DFT results

compound & space group & case & method & remark & result \\
\hline
rutile TiO2 & P42/mnm, #136 & ruthenium substituting for titanium, charge +1, spin 3/2, about D2h symmetry & DD-PBE0 on HSE06 geometries & - & total spin population on the O atoms 0.95 electrons; total spin population on the Ru atoms 1.98 electrons; total spin population on the Ti atoms 0.07 electrons \\
monoclinic ZrO2 & P21/c, #14 & tin substituting for zirconium, -1 charge state, S = 1/2, symmetry close to C1 & DD-PBE0 on HSE06 geometries & this charge is never the stable one & total spin population on the O atoms 0.49 electrons; total spin population on the Sn atoms 0.39 electrons; total spin population on the Zr atoms 0.12 electrons \\